With DFT-LDA, we obtain for a bilayer of WSiGeN4 (N-Si-N-W-N-Ge-N from the bottom) on MoSi2N4 in AbBcBbA CbBaBbC stacking (stacking listed bottom to top, anions in uppercase, layers strained to a common in-plane lattice constant) (remark: not checked against measurements) an energy of this stacking minus that of AbBcBbA BaAcAaB stacking of 44.64 meV per unit cell, a d_int (distance between the layers' facing atomic planes) of 3.188 angstrom, a Δφ (electrostatic potential in vacuum, above minus below) of -542.9 mV, an interlayer shear phonon frequency with the layers treated as rigid of 5.9 cm^-1 and an interlayer breathing mode of rigid layers of 21.2 cm^-1.
With optB86b-vdW, we obtain for a bilayer of MoSiGeN4 (N-Si-N-Mo-N-Ge-N from the bottom) on MoSi2N4 in AbBcBbA AcCbCcA stacking (stacking listed bottom to top, anions in uppercase, layers strained to a common in-plane lattice constant) (remark: not checked against measurements) an energy of this stacking minus that of AbBcBbA BaAcAaB stacking of 79.76 meV per unit cell, a d_int (distance between the layers' facing atomic planes) of 3.461 angstrom and a Δφ (electrostatic potential in vacuum, above minus below) of -568.8 mV.